DFT results

| crystal | symmetry | method | result |
|---|---|---|---|
| Nb2NiTe2Se4 | C2/m | r2SCAN+rVV10 | density of states at the Fermi level with spin-orbit coupling 0.25 per eV per atom |
| Ti6Sb2S | P-62m | DFT (r2SCAN) | ħω_p 1.97 eV; √⟨v_F²⟩ 1.69 ×10⁵ m/s; ρλ 23.7 ×10⁻¹⁶ Ω m²; minimum plasma energy ħω_p 1.66 eV; maximum plasma frequency 2.46 eV; ρλ product along the best axis 15.4 ×10⁻¹⁶ Ω m² |
| stannous selenide | P21/m | r2SCAN + spin-orbit coupling | valence-band spin splitting 0.00 meV; valence-band spin-splitting coefficient α 0.00 eV Å; spin splitting ΔCB 0.00 meV; k-linear conduction-band spin-splitting coefficient 0.00 eV Å |
| Hf5Ge4 | Pnma | DFT (r2SCAN) | density of states at the Fermi energy 0.36 per eV per atom |